DFT results

crystal  symmetry  system  functional  remark  γ_surf [J m⁻²]
monoclinic Zr₂Ni₇  C2/m, monoclinic  (001) surface plane, 6.0 Å thick film  GGA-PBEsol  -  2.4
monoclinic Cu₅Ge  C2/m, monoclinic  (100) surface plane, 15.3 Å thick film  HSE  doubtful: it includes the strain energy of another functional's geometry  1.3
orthorhombic Au₂GaSn₂  Cmc2₁, orthorhombic  (010) surface plane, 6.5 Å thick film  HSE  doubtful: it includes the strain energy of another functional's geometry  0.6
Sc3FeC4  Immm  (010) surface, 6.5 Å film  GGA-PBEsol  -  2.7
LaScPd2Ga2  P-3m1  (10-10) surface, 11.5 Å film  HSE  doubtful: it includes the strain energy of another functional's geometry  1.5
orthorhombic PdSn  -  (110) surface plane, 5.0 Å thick film  PET-MAD-S 1.6 (machine-learned potential)  -  1.0
tetragonal VPd  P4/mmm, tetragonal  (110) surface plane, 7.5 Å thick film  MEAM (force field)  -  2.4
SrLaAuSTe2  Cmcm  (010) surface, 21.6 Å film  PBEsol+D3(BJ)  doubtful: it includes the strain energy of another functional's geometry  1.0
RhAsS  Pca21  (010) surface, 5.8 Å film  HISS  doubtful: it includes the strain energy of another functional's geometry  1.6
hexagonal Zr₂VC  P6₃/mmc, hexagonal  (112̄0) surface plane, 4.8 Å thick film  GGA-PBEsol  -  2.0
L12 zirconium trialuminide  Pm3̄m, cubic  (111) surface plane, 11.8 Å thick film  r²SCAN  -  1.1
PdNi5  P-3m1  (10-10) surface, 11.0 Å film  r²SCAN  -  2.0
CaMgYZn  F-43m  (110) surface, 5.2 Å film  r²SCAN  -  0.7
tetragonal ordered W₀.₁Mo₀.₉  P4/mmm, tetragonal  (110) surface plane, 6.6 Å thick film  EAM (force field)  -  2.2
hexagonal Mg₃Pd₂Ag₃  P6̄2m, hexagonal  (101̄0) surface plane, 18.8 Å thick film  r²SCAN  -  1.3
tetragonal BaPdAlSi₂  I4̄m2, tetragonal  (100) surface plane, 4.3 Å thick film  PET-OMAD-S (machine-learned potential)  -  0.8
U2RuC2  I4/mmm  (001) surface, 12.3 Å film  GGA-PBEsol  -  2.2
tetragonal ordered Sr₀.₅Ca₀.₅NbO₃  I4̄2m, tetragonal  (100) surface plane, 5.6 Å thick film  r²SCAN+rVV10  -  1.5
monoclinic CoPd₂  C2/m, monoclinic  (100) surface plane, 9.7 Å thick film  r²SCAN  -  1.8
tetragonal ordered Ba₀.₅Sr₀.₅ZrO₃  I4̄2m, tetragonal  (100) surface plane, 8.7 Å thick film  TPSS  doubtful: it includes the strain energy of another functional's geometry  1.1
monoclinic Cr₃Pd₇  C2/m, monoclinic  (010) surface plane, 7.7 Å thick film  r²SCAN+rVV10  not the ground state; doubtful: it includes the strain energy of another functional's geometry  2.0
hexagonal La₆InSn₂  P6̄2m, hexagonal  (101̄0) surface plane, 15.0 Å thick film  PET-OMat-S (machine-learned potential)  -  0.7
tetragonal EuCuGa₃  I4mm, tetragonal  (100) surface plane, 6.3 Å thick film  r²SCAN  not the ground state  1.1
tetragonal ordered AgCl₀.₅Br₀.₅  I4̄2d, tetragonal  (110) surface plane, 4.2 Å thick film  HSEsol  doubtful: it includes the strain energy of another functional's geometry  0.1
orthorhombic MgPb₂SSe₂  Imm2, orthorhombic  (100) surface plane, 8.1 Å thick film  r²SCAN  -  0.4
Cs3H2F  Immm  (001) surface, 6.5 Å film  DFT-LDA  doubtful: it includes the strain energy of another functional's geometry  0.3
orthorhombic zirconium pyrophosphate  Pnnm, orthorhombic  (001) surface plane, 10.9 Å thick film  r²SCAN  -  1.2
tetragonal HfRuPdGa  I4̄m2, tetragonal  (100) surface plane, 8.4 Å thick film  r²SCAN+rVV10  -  2.3
orthorhombic CaLaSi₂  Cmcm, orthorhombic  (001) surface plane, 9.8 Å thick film  MACE-MPA-0 (machine-learned potential)  -  1.0
MoPt2Cu  P4/mmm  (110) surface, 5.8 Å film  r²SCAN+SOC  doubtful: it includes the strain energy of another functional's geometry  2.5
monoclinic Fr₂Na₃Br₅  C2/m, monoclinic  (100) surface plane, 13.2 Å thick film  PET-MAD-S 1.6 (machine-learned potential)  -  0.2
monoclinic Tl₄ZrTe₄  C2/m, monoclinic  (110) surface plane, 4.0 Å thick film  HSE  -  0.3